Q: What does GW (G0W0 from PBE) give for ordered Mo0.5W0.5S0.5Se1.5 (P3m1) (remark: doubtful)?
A: The theoretical band gap is 1.33 eV.

Task: estimate the DFT (LDA) result for Al2 Hf1 O6 Sr1 (R32).
Answer: theoretical band gap 3.73 eV

Q: What does DFT (PBEsol) give for Al1 Cu1 Ti1 (I4mm)?
A: The average volume per atom is 14.1 Å³/atom.

Task: estimate the BLYP result for Pd1 Pt1 Si1 (F-43m) (under biaxial strain of +3% in the (001) plane).
Answer: N(E) within ~0.2 eV of E_F 0.412 states/eV per atom, mean magnitude of the group velocity on the Fermi surface 7.680 10⁵ m/s and average of the two in-plane principal stresses (tension taken as positive) 4.704 GPa